Formula, Symmetry, System, Method, Remark, Result, experimental value
triclinic ZnIn2S2Te2, "P1, #1", -, DFT (PBEsol), -, volume 28.1 Å³ per atom, -
rhombohedral Mg3Zn4S5Se2, "R3m, #160", -, r2SCAN+D4+SOC, -, computed smallest direct gap 2.343 eV, -
Ba3Hf3Sb5P, Cm, -, hybrid DFT (HSE06), -, density of states within about 0.4 eV of the Fermi level 0.163 states/eV per atom; energy of mixing from BaHfP2 and BaHfSb2 in the R-3m structure 16.70 meV/atom, -
cubic Zr2C, Fd-3m, -, DFT (r2SCAN), -, resistivity at 300 K 20.7 μΩ cm, -
monoclinic Mg2Zn2SeTe3, "Cm, #8", -, DFT (r2SCAN), -, mean electron effective mass 0.18 electron masses, -
rhombohedral CoAu3, "R-3m, #166", -, DFT (LDA), doubtful: it includes the strain energy of another functional's geometry, formation energy 0.22 eV per atom, -
rhombohedral In2S3, "R-3m, #166", -, SCAN, doubtful: it includes the strain energy of another functional's geometry, formation energy -0.70 eV per atom, "In2S3 (I41/amd): formation enthalpy = -355.6 kJ/mol, or -0.7371 eV/atom (298 K)"
triclinic In2Ga2Al2Sb5As, "P1, #1", -, SCAN0, doubtful: it includes the strain energy of another functional's geometry, energy of mixing from InGaAlAs3 and InGaAlSb3 in the Cc structure 8.769 meV/atom, -
rhombohedral SrMg2Sb2O8, "R-3, #148", on the lattice of SrMg2P2O8, DFT (r2SCAN), -, computed band gap 2.99 eV, -
cubic NaKInGaF6, "F-43m, #216", -, hybrid DFT (HSE06), -, computed smallest direct gap 5.259 eV, -
cubic K2YO6I, "Fm-3m, #225", +3% biaxial strain in the (001) plane, DD-PBE0, -, computed smallest direct gap 5.253 eV, -
InAl4P4As, R3m, -, hybrid DFT (HSE06), -, volume 22.0 Å³ per atom, -